## Cs4Sr3F10 [I4/mmm, #139]
r2SCAN results
average atomic basin volume of cesium from Bader analysis: 37.1 Å^3
average atomic basin volume of strontium from Bader analysis: 16.3 Å^3
average atomic basin volume of fluorine from Bader analysis: 18.2 Å^3

## Na2Bi5AuO11 [P4/mbm, #127]
r2SCAN results
average atomic basin volume of sodium from Bader analysis: 9.0 Å^3
average atomic basin volume of bismuth from Bader analysis: 18.4 Å^3
average atomic basin volume of gold from Bader analysis: 18.1 Å^3
average atomic basin volume of oxygen from Bader analysis: 14.9 Å^3

## Co4NiAl5 [P4/mmm, #123]
r2SCAN results
average atomic basin volume of cobalt from Bader analysis: 17.9 Å^3
average atomic basin volume of nickel from Bader analysis: 17.3 Å^3
average atomic basin volume of aluminum from Bader analysis: 5.1 Å^3

## TaRh5Zn4 [P4/mmm, #123]
r2SCAN results
average atomic basin volume of tantalum from Bader analysis: 12.2 Å^3
average atomic basin volume of rhodium from Bader analysis: 16.7 Å^3
average atomic basin volume of zinc from Bader analysis: 10.9 Å^3

## YMn2AsN [Cmcm, #63]
r2SCAN results
average atomic basin volume of yttrium from Bader analysis: 14.5 Å^3
average atomic basin volume of manganese from Bader analysis: 12.2 Å^3
average atomic basin volume of arsenic from Bader analysis: 22.1 Å^3
average atomic basin volume of nitrogen from Bader analysis: 14.2 Å^3

## Y6Co2Sn [Immm, #71]
r2SCAN results
average atomic basin volume of yttrium from Bader analysis: 21.8 Å^3
average atomic basin volume of cobalt from Bader analysis: 27.3 Å^3
average atomic basin volume of tin from Bader analysis: 46.3 Å^3

## CaCoRuO6 [P312, #149]
r²SCAN+U results
average atomic basin volume of calcium from Bader analysis: 12.3 Å^3
average atomic basin volume of cobalt from Bader analysis: 6.8 Å^3
average atomic basin volume of ruthenium from Bader analysis: 9.1 Å^3
average atomic basin volume of oxygen from Bader analysis: 13.1 Å^3

## Mn2RuSi [Pmm2, #25]
r2SCAN results
average atomic basin volume of manganese from Bader analysis: 10.8 Å^3
average atomic basin volume of ruthenium from Bader analysis: 16.5 Å^3
average atomic basin volume of silicon from Bader analysis: 13.0 Å^3

## Ba2LaTaO6 [R-3, #148]
r2SCAN results
average atomic basin volume of barium from Bader analysis: 23.7 Å^3
average atomic basin volume of lanthanum from Bader analysis: 17.8 Å^3
average atomic basin volume of tantalum from Bader analysis: 9.0 Å^3
average atomic basin volume of oxygen from Bader analysis: 14.6 Å^3

## Sr3Cu2IrO9 [P-3m1, #164]
r2SCAN results
average atomic basin volume of strontium from Bader analysis: 15.5 Å^3
average atomic basin volume of copper from Bader analysis: 7.3 Å^3
average atomic basin volume of iridium from Bader analysis: 10.1 Å^3
average atomic basin volume of oxygen from Bader analysis: 11.8 Å^3

## Ge3Te4 [R-3m, #166]
r²SCAN+rVV10 results
average atomic basin volume of germanium from Bader analysis: 18.9 Å^3
average atomic basin volume of tellurium from Bader analysis: 33.5 Å^3

## Ag9Au2Sb [P4/mmm, #123]
r2SCAN results
average atomic basin volume of silver from Bader analysis: 17.0 Å^3
average atomic basin volume of gold from Bader analysis: 20.1 Å^3
average atomic basin volume of antimony from Bader analysis: 22.6 Å^3

## Pd6InSn [P4/mmm, #123]
r2SCAN results
average atomic basin volume of palladium from Bader analysis: 16.3 Å^3
average atomic basin volume of indium from Bader analysis: 14.7 Å^3
average atomic basin volume of tin from Bader analysis: 15.4 Å^3

## Li3Pa3Se8 [R-3m]
r²SCAN+rVV10 results
average atomic basin volume of lithium from Bader analysis: 4.1 Å^3
average atomic basin volume of protactinium from Bader analysis: 20.8 Å^3
average atomic basin volume of selenium from Bader analysis: 38.3 Å^3

## C11H12N4 [C2/c, #15]
r²SCAN+rVV10 results
average atomic basin volume of carbon from Bader analysis: 9.2 Å^3
average atomic basin volume of hydrogen from Bader analysis: 5.9 Å^3
average atomic basin volume of nitrogen from Bader analysis: 17.9 Å^3

## La2AsS [P4/mmm, #123]
r²SCAN+rVV10 results
average atomic basin volume of lanthanum from Bader analysis: 22.8 Å^3
average atomic basin volume of arsenic from Bader analysis: 34.0 Å^3
average atomic basin volume of sulfur from Bader analysis: 29.7 Å^3

## Ba2IrSi [R3m]
r²SCAN+rVV10 results
average atomic basin volume of barium from Bader analysis: 44.8 Å^3
average atomic basin volume of iridium from Bader analysis: 30.1 Å^3
average atomic basin volume of silicon from Bader analysis: 18.3 Å^3

## CaPd3Ti4O12 [Im-3]
r2SCAN results
average atomic basin volume of calcium from Bader analysis: 10.8 Å^3
average atomic basin volume of palladium from Bader analysis: 13.9 Å^3
average atomic basin volume of titanium from Bader analysis: 6.8 Å^3
average atomic basin volume of oxygen from Bader analysis: 10.9 Å^3

## ZnNiF4 [Cmmm, #65]
r²SCAN+U results
average atomic basin volume of zinc from Bader analysis: 8.5 Å^3
average atomic basin volume of nickel from Bader analysis: 8.9 Å^3
average atomic basin volume of fluorine from Bader analysis: 12.7 Å^3

## ZrZn4 [Imma, #74]
r2SCAN results
average atomic basin volume of zirconium from Bader analysis: 15.1 Å^3
average atomic basin volume of zinc from Bader analysis: 16.1 Å^3

## Li2Pb2CuB4O10 [C2/c, #15]
r²SCAN+U results
average atomic basin volume of lithium from Bader analysis: 3.1 Å^3
average atomic basin volume of lead from Bader analysis: 24.4 Å^3
average atomic basin volume of copper from Bader analysis: 10.4 Å^3
average atomic basin volume of boron from Bader analysis: 1.5 Å^3
average atomic basin volume of oxygen from Bader analysis: 15.8 Å^3

## Mn2Fe4GeSi [R-3m, #166]
r2SCAN results
average atomic basin volume of manganese from Bader analysis: 10.4 Å^3
average atomic basin volume of iron from Bader analysis: 11.3 Å^3
average atomic basin volume of germanium from Bader analysis: 14.3 Å^3
average atomic basin volume of silicon from Bader analysis: 12.9 Å^3

## Nb2PtS6 [C2/m, #12]
r²SCAN+rVV10 results
average atomic basin volume of platinum from Bader analysis: 18.9 Å^3
average atomic basin volume of niobium from Bader analysis: 11.6 Å^3
average atomic basin volume of sulfur from Bader analysis: 22.2 Å^3

## SrRh6B4 [P6/mmm]
r2SCAN results
average atomic basin volume of strontium from Bader analysis: 17.2 Å^3
average atomic basin volume of rhodium from Bader analysis: 17.8 Å^3
average atomic basin volume of boron from Bader analysis: 7.6 Å^3

## BaNiN [Pnma, #62]
r2SCAN results
average atomic basin volume of barium from Bader analysis: 26.1 Å^3
average atomic basin volume of nickel from Bader analysis: 18.9 Å^3
average atomic basin volume of nitrogen from Bader analysis: 14.5 Å^3

## YPd7Si2 [I4/mmm, #139]
r2SCAN results
average atomic basin volume of yttrium from Bader analysis: 13.2 Å^3
average atomic basin volume of palladium from Bader analysis: 18.1 Å^3
average atomic basin volume of silicon from Bader analysis: 10.4 Å^3

## RbNi2F6 [Fd-3m]
r²SCAN+U results
average atomic basin volume of rubidium from Bader analysis: 29.1 Å^3
average atomic basin volume of nickel from Bader analysis: 7.7 Å^3
average atomic basin volume of fluorine from Bader analysis: 13.8 Å^3

## Mg2Pd8Pt3 [P-1, #2]
r2SCAN results
average atomic basin volume of magnesium from Bader analysis: 5.2 Å^3
average atomic basin volume of palladium from Bader analysis: 16.5 Å^3
average atomic basin volume of platinum from Bader analysis: 18.1 Å^3

## CaPu2Se4 [I-42d, #122]
r2SCAN results
average atomic basin volume of calcium from Bader analysis: 13.7 Å^3
average atomic basin volume of plutonium from Bader analysis: 20.9 Å^3
average atomic basin volume of selenium from Bader analysis: 29.6 Å^3

## ScTi5Pd6 [Immm, #71]
r2SCAN results
average atomic basin volume of scandium from Bader analysis: 10.1 Å^3
average atomic basin volume of titanium from Bader analysis: 11.1 Å^3
average atomic basin volume of palladium from Bader analysis: 20.8 Å^3

## Sr2Mn2O4Se [Pnma, #62]
r2SCAN results
average atomic basin volume of strontium from Bader analysis: 18.5 Å^3
average atomic basin volume of manganese from Bader analysis: 9.6 Å^3
average atomic basin volume of oxygen from Bader analysis: 14.7 Å^3
average atomic basin volume of selenium from Bader analysis: 38.5 Å^3

## BaSrAu2Bi2 [P-3m1, #164]
r²SCAN+rVV10 results
average atomic basin volume of barium from Bader analysis: 28.4 Å^3
average atomic basin volume of strontium from Bader analysis: 20.0 Å^3
average atomic basin volume of gold from Bader analysis: 31.4 Å^3
average atomic basin volume of bismuth from Bader analysis: 36.4 Å^3